NaCu2N in P4/mmm / vdW-DF-cx (remark: doubtful: it includes the strain energy of another functional's geometry) / alloy formation enthalpy from the Pm$\bar{3}$m parent compounds Cu$_{3}$N and Na$_{3}$N: -139.7 meV per atom